First-principles data

Calculations on As<sub>3</sub>Cs<sub>2</sub>Mg<sub>2</sub>P<sub>3</sub>Zn<sub>6</sub> in Fmm2 (Fmm2 chemical order, 57% hetero-pairs) with WC (remark: doubtful: it includes the strain energy of another functional's geometry) yield a relative energy vs. the C2 ordering with 73% heteroatomic pairs of -7.374 meV/atom.